First-principles data

| formula | case | method | remark | energy to split into adsorbed clusters of 3 and 3 atoms [eV] |
|---|---|---|---|---|
| a 6-atom Mo cluster on bare monoclinic WO3(001) | lowest form found, unreacted with the surface | rev-vdW-DF2 | the same calculation in r2SCAN+rVV10 missed its lab check; an atom lies within the surface; includes a change of depth between the clusters; rests on an intact structure that is metastable against reacting with the surface | 0.30 |
| Rh_6 cluster on α-cristobalite SiO2(101) (4.9 NH2/nm²) | lowest form found, unreacted with the surface | rev-vdW-DF2 | the same calculation in r2SCAN+rVV10 missed its lab check; may include a change of the surface itself; rests on an intact structure that is metastable against reacting with the surface; the surface is metastable, as it has a lower form | 3.13 |